Q: What does HSE06 give for monoclinic WTaC (space group Cm)?
A: The DOS within ~0.2 eV of E_F is 0.285 states/eV per atom.

Q: What does r2SCAN give for tetragonal MoZrGe2Sb2 (space group P4mm)?
A: The DOS within ~0.2 eV of E_F is 0.301 states/eV per atom, the orientationally averaged unscreened plasma frequency is 2.147 eV, the unscreened plasma energy in the basal plane is 2.037 eV, the direction-averaged resistivity scaling figure of merit (ρ_0λ) is 43.74 10⁻¹⁶ Ω m² and the ρλ perpendicular to the c-axis is 45.55 10⁻¹⁶ Ω m².

Q: What does HSE06 give for TaRuIrAl (space group Pmmm) (on the lattice of TaRuIrCo)?
A: The DOS within ~0.2 eV of E_F is 0.477 states/eV per atom and the average Fermi velocity is 5.821 10⁵ m/s.

Q: What does OFR2 give for LuPd2Ga2 (space group I4/mmm)?
A: The DOS within ~0.2 eV of E_F is 0.591 states/eV per atom.

Q: What does r²SCAN+rVV10 give for rhombohedral GaLiNiSr (space group R3m)?
A: The DOS within ~0.2 eV of E_F is 0.634 states/eV per atom and the average Fermi velocity is 4.299 10⁵ m/s.

Q: What does r²SCAN+SOC give for tetragonal ZnAg3La4 (space group P4/mmm) (pressure: 8 GPa)?
A: The DOS within ~0.2 eV of E_F is 0.942 states/eV per atom.

Task: estimate the HSE06 result for tetragonal Ti4As5 (space group I4/m).
Answer: DOS within ~0.2 eV of E_F 0.287 states/eV per atom

Task: estimate the rSCAN result for cubic Au2ScMg (space group Fm-3m).
Answer: DOS within ~0.2 eV of E_F 0.484 states/eV per atom and average Fermi velocity 7.709 10⁵ m/s

Task: estimate the HSE06 result for orthorhombic Al2GaPdLa (space group Imm2).
Answer: DOS within ~0.2 eV of E_F 0.355 states/eV per atom

Task: estimate the PBEsol result for hexagonal Zr2Lu3Sc (space group P-62m).
Answer: DOS within ~0.2 eV of E_F 1.464 states/eV per atom, modulus of rigidity (Hill average) 39.51 GPa, modulus of elasticity (Hill average) 98.85 GPa, elastic modulus C11 121.1 GPa, elastic modulus C12 35.82 GPa and elastic modulus C13 38.78 GPa

Q: What does optPBE-vdW give for orthorhombic Zn2MgSr (space group Amm2)?
A: The DOS within ~0.2 eV of E_F is 0.552 states/eV per atom and the average Fermi velocity is 5.575 10⁵ m/s.

Task: estimate the PBEsol result for hexagonal NiCuTa (space group P6_3/mmc) (same cell size and shape as TaIrNi).
Answer: DOS within ~0.2 eV of E_F 0.728 states/eV per atom, largest local magnetic moment (spin contribution) 0.000 Bohr magnetons, orientationally averaged unscreened plasma frequency 4.585 eV, unscreened plasma energy in the basal plane 3.710 eV, intraband plasma frequency ω_p (E ∥ c) 5.961 eV and direction-averaged resistivity scaling figure of merit (ρ_0λ) 9.542 10⁻¹⁶ Ω m²